First-principles data

formula  symmetry  case  method  remark  result
β-Si3N4 (0001) surface with NH2 and NH densities of 6.0 and 6.0 nm⁻², respectively  -  reaction N-H* + SiH3(NSi2H6) → N-SiH3* + disilazane (first ligand exchange), 1.50 nm² cell  transition-state theory on rev-vdW-DF2//r2SCAN+rVV10  r2SCAN+rVV10 missed its lab check on barriers; a higher saddle may lie on the way; a lower path may exist  log10 of the rate of crossing the barrier in s⁻¹ (from the gas at 1 Torr, per free site, 100 °C) -8.0; log10 of the rate of crossing the barrier in s⁻¹ (from the gas at 1 Torr, per free site, 200 °C) -6.5; log10 of the rate of crossing the barrier in s⁻¹ (from the gas at 1 Torr, per free site, 300 °C) -5.4; log10 of the rate of crossing the barrier in s⁻¹ (from the gas at 1 Torr, per free site, 400 °C) -4.7; log10 of the rate constant of crossing the barrier in s⁻¹ (from the adsorbed state, 100 °C) -0.6; log10 of the rate constant of crossing the barrier in s⁻¹ (from the adsorbed state, 200 °C) 1.9
adsorbate-free W(110)  -  C atom (bonded to 2 H and 2 C; one of 2 alike) of intact adsorbed 3-hexyne, coverage 0.88 per nm²  PBEsol ΔSCF on r2SCAN+rVV10 geometries  not checked against measurements  core-level C 1s binding-energy shift (relative to C bonded to 2 H and 2 C in gaseous hexyne, after adding the adsorbate-free surface's work function) -1.49 eV
InGaZnO4  P2/m  Ir on Ga's site, Ga and Zn ordered in rows, charge +3, spin 1/2, about Cs symmetry, nucleus: In with 6 O at 2.15 to 2.23 Å, 4.87 Å from the atom with the most spin  PBEsol on HSE06 geometries  -  quadrupole coupling eQVzz/h of ¹¹⁵In 182 MHz; net spin on the atom (in its Voronoi cell) 0.000 electrons
CO on non-crystalline Al2O3 with 7.2 F per nm²  -  coverage 0.90 per nm², intact  r2SCAN+rVV10  one small patch, and a learned potential made the glass; the surface is metastable, as it has a lower form  shortest bond from adsorbate C to surface Al 2.22 Å; largest change in C-O bond length on adsorption -0.008 Å
reaction [Ga(H2O)6]³⁺ + C3H5O3⁻ ⇌ [Ga(C3H5O3)(H2O)4]²⁺ + 2 H2O in aqueous solution  -  ligand, in any protonation state: L-lactate  PBE0-D3(BJ)/SMD//B3LYP-D4 with no outer waters  the same calculation in ωB97M-V/SMD missed its lab check; the method's mean absolute error on like measurements is 8.8 log units  log10 of the binding constant at 25 °C 12.8
Si-N bond-breaking reaction in wet etching of silicon nitride (modeled as a Si(NH2)3-NH2 cluster) by aqueous HF2⁻ with NH4⁺  -  3 further explicit waters, etchant at 1 mol/L, its parts already together, associative path  ωB97M-V/SMD//B3LYP-D4  this method missed its lab check  Gibbs energy of the product complex relative to the separated reactants (25 °C) -83.5 kJ/mol
hydrogen interstitial (H_i) in amorphous In-Ga oxide with In:Ga = 2:1  -  charge +1, as a hydroxyl whose O is bonded to In at 2.13 Å, In at 2.29 Å, In at 2.31 Å, with the next O 1.67 Å from H  DFT-r2SCAN  a learned potential made the glass; this method's wavenumbers just missed their lab check  harmonic O-H stretch wavenumber 3234 cm-1; O-H bond length 0.989 Å; Bader charge of H 0.60 e
LuPdIn  P-62m, hexagonal  r2SCAN structure  DFT-r2SCAN  -  mean Fermi velocity 5.25 ×10⁵ m/s
Rh(CH3)(PF3)2 adsorbed on the Rh (211) facet  -  -  rev-vdW-DF2  some starts fell apart, so it may be short-lived  longest Rh-P bond length within the adsorbate 2.44 Å; longest F-P bond length within the adsorbate 1.70 Å
ferroelectric orthorhombic hafnium oxide  -  Gd at the Hf position (Gd_Hf)  r2SCAN with HSE06 band edges + a polaron self-interaction correction  a charge may not be stable; such peaks were too low in GaN; this method missed its lab check on levels  emission peak if radiative (electron capture at charge 0) 4.10 eV
monoclinic P21/c HfO2 with 3.12% cation-site Mg doping and 1.56% of O sites vacant for charge compensation  -  clamped to the polar phase's (001) plane at +2% biaxial strain, in its own lowest orientation, one quasi-random Hf31MgO63 cell  r2SCAN+rVV10  not checked against measurements  shortest edge of the pseudocubic cell 5.116 Å; middle edge of the pseudocubic cell 5.116 Å; longest edge of the pseudocubic cell 5.327 Å
CH3O(ads) → HCHO(ads) + H(ads) on Si-terminated tetragonal MoSi2(112)  -  -  harmonic transition-state theory on rev-vdW-DF2  this method missed its lab check on barriers  log10 of the forward rate constant in s⁻¹ (200 °C) -4.5; log10 of the forward rate constant in s⁻¹ (300 °C) -1.5; log10 of the forward rate constant in s⁻¹ (400 °C) 0.6; log10 of the backward rate constant in s⁻¹ (300 °C, per site at unit coverages) 1.8
clean strained Ge(001)-(2×1), ε_∥ = −3.0%  -  reaction BH3(g) → BH2* + H* (dissociative adsorption) at the two atoms of one dimer (bare Ge and bare Ge), 2.41 nm² cell  transition-state theory on r2SCAN+rVV10  this method missed its lab check on barriers  log10 of the rate constant of crossing the barrier in s⁻¹ (from the adsorbed state, 300 °C) 12.1; log10 of the rate constant of crossing the barrier in s⁻¹ (from the adsorbed state, 400 °C) 12.2
Ni2Al3  P-3m1, trigonal  off-center substitutional C at the Ni site  PBEsol + defect scattering theory  not checked against measurements  residual resistivity in the dilute limit (averaged over directions) 41.5 μΩ cm per at.%
monoclinic (P21/c) ZrO2 with Ga on 6.25% of the cation sites and compensating vacancies on 1.56% of the O sites  -  clamped to the polar phase's (111) plane at +1% biaxial strain, in its own lowest orientation, one quasi-random Zr30Ga2O63 cell  r2SCAN+rVV10  -  effective coordination number of Ga 5.1; mean bond length of Ga 1.985 Å; effective coordination number of Zr 6.6; mean bond length of Zr 2.131 Å; effective coordination number of O 3.3; mean bond length of O 2.118 Å
O-vacancy defect in a-In-Ga-Zn-O of metal composition In:Ga:Zn = 3:1:2 (atomic)  -  168-atom sample no. 7  r2SCAN + transition-state theory  a learned potential made the glass; not checked against measurements  activation energy of the defect's diffusivity (charge +2, 100 to 400 °C) 1.47 eV; log10 of the diffusivity's Arrhenius prefactor in cm²/s (charge +2, 100 to 400 °C) -2.4